Compound & Space group & Case & Method & ΔE$_f$(q = +1) with the Fermi energy at the VBM [eV] & ΔE$_f$(q = 0) with the Fermi energy at the VBM [eV] & ΔE$_f$(q = -1) with the Fermi energy at the VBM [eV] \\
\hline
BaMo$_4$O$_8$(PO$_4$)$_2$ & I$\bar{4}$2m & $\mathrm{Ta_{Mo}}$, in the growth that favours it most & r2SCAN with HSE06 band edges & 0.33 & 1.28 & 3.89 \\